{"compound": "tetragonal MnFeAl", "space_group": "#129", "method": "PET-OMat-S (machine-learned potential)", "lowest optical phonon at the zone centre (negative if imaginary) [cm⁻¹]": 146.9}
{"compound": "hexagonal Hf4AlC3", "space_group": "#194", "system": "neutral Hf_i center, 48-atom cell", "method": "DFT-r2SCAN", "largest shift of a host atom [Å]": 2.604}
{"compound": "rhombohedral Be3Zn4Te7", "space_group": "#160", "system": "Bi_Te center (site 5 of 7), 14.3% Bi", "method": "DFT-r2SCAN", "lattice constant a [Å]": 4.185, "lattice constant c [Å]": 72.99, "mean distance from the doped site to its 4 nearest neighbours [Å]": 2.609, "change in volume per atom [%]": 1.211}
{"compound": "monoclinic Cs2PbGeSb2", "space_group": "#8", "method": "PET-MAD-S 1.6+D3(BJ) (machine-learned potential)", "formation energy [eV/atom]": -0.39}
{"compound": "orthorhombic MgCuO2", "space_group": "#67", "system": "neutral Vac_Cu center, 32-atom cell, from the pure elements", "method": "DFT-PBEsol", "formation energy [eV]": 0.72}
{"compound": "monoclinic Zr2Ta2WC5", "space_group": "#12", "system": "neutral Vac_C center (next to 2 Ta and 4 Zr), 30-atom cell, from the pure elements", "method": "DFT-r2SCAN", "formation energy [eV]": 0.72}
{"compound": "Au3Ag4", "space_group": "C2/m", "method": "DFT-PBEsol", "lowest optical phonon at the zone centre (negative if imaginary) [cm⁻¹]": 16.04}
{"compound": "monoclinic Y3Sc3P2As3Sb", "space_group": "#8", "method": "PET-OMat-S (machine-learned potential)", "shear modulus (Hill average) [GPa]": 46.45, "Young's modulus (Hill average) [GPa]": 115.9, "highest zone-centre vibration of the computed cell [cm⁻¹]": 299.8, "energy of mixing from Sc6P2As3Sb and Y6P2As3Sb in the C2/m structure [meV/atom]": 23.78, "Poisson's ratio (Hill average)": 0.247, "longitudinal speed of sound in a polycrystal [km/s]": 5.319}
{"compound": "UB2O6", "system": "neutral Vac_O center (next to 1 U) in a sheet, 27-atom cell", "method": "DFT-r2SCAN", "remark": "doubtful", "computed widest gap near the Fermi level [eV]": 2.589}
{"compound": "In4AlAsSb4", "space_group": "P1", "system": "Cd substituting for In (site 2 of 4), 1 in 12", "method": "DFT-HSE06", "computed widest gap near the Fermi level [eV]": 0.279, "computed gap between filled and empty levels [eV]": 0.000}
{"compound": "Mg2CeNi9", "space_group": "R-3m", "system": "Fe substituting for Ni (site 1 of 3), 1 in 36", "method": "DFT-PBEsol", "density of states within about 0.4 eV of the Fermi level [states/eV per atom]": 1.156, "spin polarisation near the Fermi level [%]": -14.48, "largest spin moment on one atom [μB]": 2.307}
{"compound": "orthorhombic Sr2Ir3AgGe4", "space_group": "#21", "system": "neutral Vac_Ge center (site 1 of 3), 30-atom cell, from the pure elements", "method": "DFT-r2SCAN", "formation energy [eV]": 2.00}